crystal; space group; functional; result
GaCd2CuSe4; I-4, #82; the study of doping limits (r2SCAN+rVV10, against HSE06's band edges); "n-type doping limit below the CBM 0.14 eV; Fermi-level limit for hole doping, measured upward from the top of the valence band 0.25 eV; higher of the two doping limits, each measured into the gap from its band edge 0.25 eV"
MgAg2GeO4; I-4, #82; the study of doping limits (r2SCAN, against HSE06's band edges); "n-type doping limit below the CBM -0.13 eV; Fermi-level limit for hole doping, measured upward from the top of the valence band 0.68 eV"